Computed values

[RPBE ΔSCF on r²SCAN+rVV10 geometries] clean NiAl(110) surface, surface Ni atom (bonded to 6 Al and 4 Ni, and to Cl of the adsorbate; 0.2 Å below the adsorbate-free surface's top heavy atom; one of 2 alike) beside reacted SnCl4 (split into Cl3Sn (on Al and Ni) and Cl (on Al and Ni)), coverage = 1.08/nm2 (remark: its lab check passed, but had no case like this; other products may be lower): Ni 2p3/2 core-level binding energy (CLBE, Fermi-level reference, aligned to one measured peak) = 852.45 eV, Ni 2p3/2 CLS relative to the substrate component = -0.43 eV
[r²SCAN ΔSCF on r²SCAN+rVV10 geometries] bare (010) surface of NiSi (space group Pnma, b < a and b < c), surface Ni atom (bonded to H and 5 Si, and to Si of the adsorbate; 0.2 Å above the adsorbate-free surface's top heavy atom) beside intact adsorbed SiH3, coverage = 0.89/nm2 (remark: its lab check passed, but had no case like this; the thin slab distorts; the surface is metastable, as it has a lower form; its calibration, in a metal, may not carry over; at best metastable, as a reacted form is lower): Ni 2p3/2 core-level binding energy (CLBE, Fermi-level reference, aligned to one measured peak) = 853.17 eV